According to GGA-PBEsol, tetragonal LaCuHf2O6 (space group P4/mmm) has a me* of 0.41 m_e.

According to GGA-PBE, hexagonal GeHfO4 (space group P6_3mc) has a me* of 0.74 m_e.

At the GLLB-SC level, a sheet of WMo3S8 (+4.5% uniaxial strain along a shortest lattice vector, other dimensions held) shows a me* of 0.36 m_e.

At the GGA-PBEsol level, cubic Y2Mn2O7 (space group Fd-3m) shows a me* of 0.85 m_e.

According to GGA-PBEsol, orthorhombic CuAlSiO4 (space group I2_12_12_1) (at a pressure of 3 GPa) has a me* of 0.46 m_e.

According to GGA-PBE, monoclinic YScGa2N4 (space group Cm) (in the YScAl2N4 lattice) has a me* of 0.40 m_e.

At the r2SCAN meta-GGA level, orthorhombic Sc2PbHfO6 (space group Pmn2_1) shows a me* of 2.89 m_e.

At the GGA-PBEsol level, monoclinic Ti2SnO6 (space group C2) (remark: doubtful) shows a me* of 2.15 m_e.

At the GGA-PBE level, orthorhombic Ga2AlNP2 (space group Imm2) shows a me* of 0.10 m_e.

According to PBE+U, orthorhombic GeHf2O6 (space group C222) has a me* of 0.67 m_e.

According to GGA-PBEsol, delafossite CuRhO2 (space group R-3m) (shear strain of +2.25% between the [0001] and [1-100] directions) (remark: doubtful) has a me* of 0.52 m_e.

According to GGA-PBEsol, orthorhombic ordered PbZr0.5Ti0.5O3 (space group Pmm2) (remark: doubtful) has a me* of 1.00 m_e.

At the DFT-LDA level, cubic Mg2GeO4 (space group Fd-3m) (under biaxial strain of +1% in the (110) plane) shows a me* of 0.31 m_e.

At the DFT-LDA level, In2Ga3N5 (space group C2) (-3% uniaxial strain along [010]) shows a me* of 0.08 m_e.

According to GGA-PBEsol, orthorhombic ordered In0.4Ga0.4Al0.2N (space group Imm2) has a me* of 0.12 m_e.

At the r2SCAN meta-GGA level, orthorhombic Cd2ZnS3 (space group Imm2) shows a me* of 0.17 m_e.

According to GGA-PBE, Ba2ZrTiO6 (space group Fm-3m) (at 7.5 GPa) has a me* of 0.61 m_e.

According to DFT-LDA, orthorhombic MgGaAlO4 (space group Imma) has a me* of 0.33 m_e.

According to r2SCAN meta-GGA, orthorhombic ordered Sn2.25Si0.75O4 (space group C222) (under biaxial strain of -1.5% in the (001) plane) has a me* of 0.48 m_e.

According to GLLB-SC, SnGeSeTe (space group Pm) (+3.6% shear strain between [100] and [010]) has a me* of 0.26 m_e.

At the DFT-LDA level, rhombohedral ordered Cd0.5Zn0.5O (space group R-3m) (in the MgZnO2 lattice) shows a me* of 0.20 m_e.

According to GLLB-SC, Ca5As3H (space group P63/mcm) (-1% biaxial strain in the (0001) plane) has a me* of 0.92 m_e.

At the GGA-PBE level, trigonal Pb2SbBr (space group P3m1) (under biaxial strain of -0.75% in the (0001) plane) shows a me* of 0.38 m_e.

According to revTPSS, orthorhombic ordered PbS0.5Se0.5 (space group Amm2) has a me* of 0.16 m_e.

At the GGA-PBE level, monoclinic BeCd2ZnSe4 (space group Pm) (under biaxial strain of -0.75% in the (100) plane) shows a me* of 0.11 m_e.

According to GGA-PBE, rhombohedral ScZnInO4 (space group R3m) has a me* of 0.26 m_e.

According to rev-vdW-DF2, monoclinic ZrPtS2Se2 (space group P2/m) (remark: doubtful) has a me* of 0.47 m_e.

At the r2SCAN meta-GGA level, hexagonal Zn4InAlO7 (space group P6_3/mmc) shows a me* of 0.26 m_e.

In the lab, unstrained ZnS (phase not stated) shows an electron mass of 0.28 m_e (300 K). At the GGA-PBEsol level, 15R-ZnS (under uniaxial strain of -3.6% in the [11-20] direction) shows a me* of 0.17 m_e.

According to AM05, tetragonal Mg4NPCl2 (space group I-4m2) has a me* of 0.22 m_e.

According to r2SCAN+rVV10, rhombohedral SnHfO3 (space group R-3) (ε_biax = +3% in the (0001) plane, all other strains zero) has a me* of 0.92 m_e.

At the DFT-LDA level, K2Pb2Se5 (space group C2/c) shows a me* of 0.17 m_e.